Simulation summary

1. ScSeS (P21): r²SCAN+D3(BJ)-ATM (remark: doubtful: it includes the strain energy of another functional's geometry) formation enthalpy -1.74 eV/atom
2. Ir7In (Fm-3m), neutral Ir-on-In antisite, 32-atom cell, In-rich: PET-MAD-S 1.6 (machine-learned potential) formation energy E_f -0.40 eV
3. zirconium (Fm-3m, no. 225), (110)-oriented surface, 11.0 Å film: r2SCAN mean density of states in a window of roughly ±0.2 eV centred on E_F 1.404 states/eV per atom
4. ZrNi₄Ag (F-43m, no. 216), neutral zirconium vacancy, 24-atom cell: HSE06 mean density of states in a window of roughly ±0.4 eV centred on E_F 0.389 states/eV per atom, spin polarisation of the electronic states near the Fermi level -45.25 %, total spin magnetic moment of the cell 6.143 Bohr magnetons, maximum spin magnetic moment on a single atom 0.552 Bohr magnetons